| compound | symmetry | system | method | remark | result |
|---|---|---|---|---|---|
| ordered YGa<sub>0.75</sub>Al<sub>0.25</sub> | Pmm2, orthorhombic | - | DFT-r2SCAN | - | unit-cell edge length a 4.079 Å; lattice parameter b 4.362 Å; c 10.91 Å |
| Np<sub>2</sub>Pd<sub>2</sub>In | P4/mbm, tetragonal | Cd<sub>In</sub> center, 1 in 6 | DFT-PBEsol | not the ground state | unit-cell edge length a 7.496 Å; c 3.777 Å; doped-site bond distance d<sub>avg</sub>, averaged over the 4 nearest neighbours 2.927 Å; atomic volume change ΔΩ/Ω<sub>0</sub> -0.115 % |
| epsilon-GaSe | - | Bi<sub>Ga</sub> center (site 1 of 2), 6.25% Bi | r2SCAN+D3(BJ) | - | unit-cell edge length a 3.776 Å; c 16.19 Å; doped-site bond distance d<sub>avg</sub>, averaged over the 4 nearest neighbours 2.796 Å; atomic volume change ΔΩ/Ω<sub>0</sub> 2.111 % |
| Mg<sub>4</sub>IrPtAl<sub>2</sub> | P-6m2, hexagonal | Mn<sub>Mg</sub> center (next to 3 Al, 3 Ir, 4 Mg and 1 Pt), 1 in 16 | DFT-PBEsol | - | unit-cell edge length a 4.330 Å; c 8.522 Å; doped-site bond distance d<sub>avg</sub>, averaged over the 11 nearest neighbours 2.772 Å; atomic volume change ΔΩ/Ω<sub>0</sub> -0.733 % |
| TlO<sub>4</sub>Br | Pnma, orthorhombic | - | DFT-r2SCAN | - | unit-cell edge length a 9.160 Å; lattice parameter b 6.061 Å; c 7.637 Å |
| ordered CaZn<sub>2</sub>In<sub>0.5</sub>Ga<sub>1.5</sub> | C222, orthorhombic | Sn<sub>Zn</sub> center (site 1 of 3), 1 in 12 | DFT-r2SCAN | - | unit-cell edge length a 5.985 Å; lattice parameter b 6.005 Å; c 11.15 Å; doped-site bond distance d<sub>avg</sub>, averaged over the 4 nearest neighbours 2.717 Å; atomic volume change ΔΩ/Ω<sub>0</sub> 1.860 % |
| Ni<sub>2</sub>SbTe<sub>3</sub> | P-3m1, trigonal | - | DFT-r2SCAN | - | unit-cell edge length a 7.721 Å; c 5.302 Å |
| Li<sub>2</sub>SrO<sub>2</sub> | P-3m1, trigonal | - | DFT-PBEsol | - | unit-cell edge length a 3.488 Å; c 5.635 Å; ρ 3.735 g/cm³; average nearest-neighbour interatomic distance 2.038 Å; average distance d<sub>avg</sub> from Sr to the 6 nearest atoms 2.514 Å |
| Hf<sub>3</sub>Co<sub>2</sub>Ni<sub>4</sub>Si<sub>6</sub> | C2/m, monoclinic | - | DFT-r2SCAN | - | unit-cell edge length a 10.35 Å; lattice parameter b 3.714 Å; c 11.15 Å |
| Mg<sub>4</sub>Pd<sub>5</sub>Au<sub>4</sub> | C2/m, monoclinic | - | DFT-r2SCAN | - | unit-cell edge length a 14.38 Å; lattice parameter b 4.058 Å; c 10.16 Å; β (conventional cell) 134.9 ° |
| VSnS<sub>2</sub>Se<sub>2</sub> | P-3m1, trigonal | Bi<sub>Sn</sub> center, 1 in 4 | r2SCAN+D3(BJ) | - | unit-cell edge length a 3.583 Å; c 11.99 Å; doped-site bond distance d<sub>avg</sub>, averaged over the 6 nearest neighbours 2.669 Å; atomic volume change ΔΩ/Ω<sub>0</sub> 1.650 % |
| Mg<sub>6</sub>VFeO<sub>8</sub> | P4/mmm, tetragonal | - | DFT-r2SCAN | - | unit-cell edge length a 4.220 Å; c 8.548 Å |